Calculated properties

crystal, space group, system, method, remark, result
"Zn0.67Mg0.33O:Ga with compensating cation vacancies, layered hexagonal with the layers fixed flat, cation-site fractions 4.17% Ga and 2.08% vacant", -, "stress-free, one quasi-random Zn29Mg16Ga2O48 cell", LDA, not checked against measurements, lattice constant a 3.404 Å; lattice constant c 4.287 Å
rock-salt AlN co-doped with 4.17 at.% Zn and 4.17 at.% Sn (cation basis), -, "stress-free, one quasi-random Al44Zn2Sn2N48 cell", r²SCAN+rVV10, not checked against measurements, lattice constant a 4.076 Å
amorphous In-Ga-Zn-O (In:Ga:Zn = 2:3:1), -, "O atom (neighbours Ga at 1.82 Å (which has 4 O), Ga at 1.84 Å (4 O), In at 2.25 Å (6 O)), defect-free, quenched sample 3, 1 eV broadening, energy scale calibrated to ZnO's measured peak", r²SCAN with a full core hole, not checked against measurements; a learned potential made the glass, peak cross-section of the O K-edge absorption (1st of 2 peaks) 1.07 Mb; peak cross-section of the O K-edge absorption (2nd of 2 peaks) 0.88 Mb
"SiH2(NEt2)2 adsorbed on hydroxylated bixbyite In2O3(111), with 3.4 bridging OH per nm²", -, "coverage 0.56 per nm², reacted: split into SiC8H21N2 (on O) and H (on O), 1 Si-H bond opened", rev-vdW-DF2//r²SCAN+rVV10, "not checked against measurements; electrons probably enter the slab's conduction band, so it's sensitive to the cell and method; other products may be lower", reactive adsorption energy from the gas (negative if exothermic) -2.54 eV
ScAl, Pm-3m, "free-standing 1.43 nm thick (110) film, 6 atomic layers", r2SCAN, this method missed its lab check on elements' work functions, work function 3.59 eV
hydroxylated monoclinic ZrO2(001) surface (7.5 bridging OH/nm²), -, "N atom (in C9H17N2Zr; bonded to 2 C and Zr, and to Zr of the surface) of the adsorbed product of the step O-H* + ZrCp(NMe2)3 → O-Zr(C5H5)(NMe2)2* + HNMe2, coverage 0.93 per nm²", r²SCAN ΔSCF on r²SCAN+rVV10 geometries, not checked against measurements; the product may have lower forms, "core-level N 1s binding-energy shift (relative to N bonded to 2 C and Zr in gaseous ZrCp(NMe2)3, a mean over 3 such atoms) 0.03 eV; initial-state part of the N 1s shift (relative to N bonded to 2 C and Zr in gaseous ZrCp(NMe2)3, a mean over 3 such atoms) 1.01 eV; final-state (screening) part of the N 1s shift (relative to N bonded to 2 C and Zr in gaseous ZrCp(NMe2)3, a mean over 3 such atoms) -0.98 eV"
Ti3SiC2, No. 194, "Os diffusion via vacancies, on Si's site, paired with a vacancy of Si", r2SCAN, this method missed its lab check, activation energy of diffusion at a fixed vacancy concentration 0.81 eV
Ru(DMBD)(CO)3/O2/H2 ABC-type thermal ALD process for Ru on Ru(10-15), -, "doses: 10 Pa for 2 s then 100 Pa for 10 s then 100 Pa for 10 s, with 5 s purges, dmbd: 2,3-dimethylbutadiene", a mean-field microkinetic model on r²SCAN+rVV10//rev-vdW-DF2 (worse than guessing on published processes), "this model missed its lab check; every site acts as a step edge in the model; the precursor already loosens a ligand as it lands; the model has no sink for the precursor's carbon, so any that stays limits growth; no sign that the precursor is stable", highest temperature of the ALD window (scanned from 50 to 400 °C) 400 °C
amorphous Ga2O3, -, "Ga atom (bonded to 4 O; 3.60 Å from the defect) at an O vacancy (charge 0; the missing O was bonded to 3 Ga; nearest metals Ga at 1.6 Å, Ga at 1.8 Å, Ga at 2.1 Å, Ga at 3.1 Å and Ga at 3.3 Å)", LAK on r²SCAN geometries, such values missed their lab check; a learned potential made the glass, quadrupole coupling C_Q of ⁷¹Ga 21.0 MHz
GeO2 in the amorphous state, -, one H2 molecule, r²SCAN+rVV10, not checked against measurements; a learned potential made the glass, "solution energy at the lowest site (from the free gas, negative if bound, median over 5 cells) -0.15 eV; solution energy at the lowest site with zero-point energy (from the free gas, negative if bound, median over 5 cells) -0.07 eV"
"amorphous Si2N2O terminated with 1.7 NH2, 3.4 OH and 3.4 NH per nm²", -, "surface N atom (bonded to 2 H and Si, and to C of the adsorbate; donating an H bond to N; 0.6 Å below the adsorbate-free surface's top heavy atom) beside intact adsorbed acetone, coverage 0.85 per nm²", HSE06 ΔSCF on r²SCAN+rVV10 geometries, "its lab check passed, but had no case like this; one small patch, and a learned potential made the glass; the surface is metastable, as it has a lower form", "core-level N 1s binding energy (from the vacuum level of the adsorbate-free surface, calibrated to one measured line) 404.87 eV; core-level N 1s binding-energy shift (relative to the substrate's own line) 2.61 eV"
TiSi2O6 in the amorphous state, -, "one CO molecule, at one cell's bottleneck, in a ring of 3 Ti, 3 Si and 6 O atoms, centred 2.06 Å from the nearest atom of the undisturbed glass, closest contact C to O 2.52 Å, at the transition state", r²SCAN+rVV10, a learned potential made the glass, harmonic wavenumber of the guest with the glass held still (highest mode) 2130 cm-1; harmonic wavenumber of the guest with the glass held still (2nd highest mode) 280 cm-1; harmonic wavenumber of the guest with the glass held still (3rd highest mode) 260 cm-1; harmonic wavenumber of the guest with the glass held still (4th highest mode) 250 cm-1; harmonic wavenumber of the guest with the glass held still (5th highest mode) 190 cm-1
gas-phase dissociative ionization e⁻ + Pd(OH)(hfac) → Pd(hfac)⁺ + OH + 2 e⁻, -, hfac: hexafluoroacetylacetonato, B2GP-PLYP-D3(BJ)//ωB97X-D3(BJ), not checked against measurements, thermochemical threshold energy at 0 K 11.13 eV
Pd2Al3, No. 164, "N in an interstitial position (N_i), having pushed one Pd off its site", r²SCAN + defect scattering theory, "not checked against measurements; less reliable, as a host atom has left its site", residual resistivity in the dilute limit (averaged over directions) 33.8 μΩ cm per at.%; residual resistivity in the dilute limit (along a) 28.0 μΩ cm per at.%; residual resistivity in the dilute limit (along c) 45.3 μΩ cm per at.%
amorphous indium-zinc oxide (1:3 In:Zn), -, nearest metal to an H on metal at an O vacancy holding two H (charge +2), HSE06 ΔSCF on r²SCAN geometries, "not checked against measurements; a learned potential made the glass; without the cell's charged background, about 0.2 eV higher per unit of positive charge", "core-level Zn 2p binding-energy shift (relative to its element's mean in the defect-free film, mean over 5 sites where that is Zn) 0.54 eV; core-level Zn 2p binding-energy shift (relative to its element's mean in the defect-free film, lowest of 5 sites where that is Zn) 0.25 eV; core-level Zn 2p binding-energy shift (relative to its element's mean in the defect-free film, highest of 5 sites where that is Zn) 0.93 eV"
amorphous indium-gallium oxide (3:1 In:Ga), -, "Ga atom (bonded to 5 O at 1.90 to 2.07 Å), defect-free, quenched sample 8", r2SCAN, such values missed their lab check; a learned potential made the glass, quadrupole coupling C_Q of ⁷¹Ga -12.6 MHz; field-gradient asymmetry η 0.62